With r2SCAN+rVV10, we obtain for C4H7AgN2O3 (C222_1, No. 20) a principal component of the electric field gradient at the silver site of -22.3 ×10²¹ V/m² and a η<sub>Q</sub>(Ag) of 0.23.
Calculations on Sc<sub>2</sub>HfInC (P4/mmm, tetragonal) with DFT-r2SCAN (remark: metallic, and in good metals electrons carry most of the heat) yield a Wiedemann–Franz electronic thermal conductivity at 300 K of 30 W/m-K, a Pugh ratio (K/G) of 1.24, a v<sub>l</sub> of 5.91 km s⁻¹, a transverse elastic wave velocity v<sub>t</sub> of 3.68 km s⁻¹, a mean sound velocity v<sub>m</sub> of 4.06 km s⁻¹, a T<sub>D</sub> of 457 K and an amorphous limit of the lattice thermal conductivity of 1.1 W/m-K.